Simulation summary

crystal & case & theory & work function [eV] \\
\hline
Ag$_{4}$Al$_{3}$ & thin (100)-oriented layer, thickness ≈ 11 Å, indexed as {211} in the underlying cubic cell, Li substituted for the outermost Ag & N12 & 2.62 \\